Within r²SCAN+U, Li$_2$SrUF$_8$ in I$\bar{4}$, no. 82 is found to have a splitting between the top valence band and the next same-spin band of 0.16 eV.

Sr$_2$BrClF$_2$ in P4mm, no. 99 was studied in r²SCAN shifted to the HSE06 gap, where its refractive index at 589 nm (E ⊥ c) equals 1.74 and its index of refraction along c at a wavelength of 589 nm equals 1.71.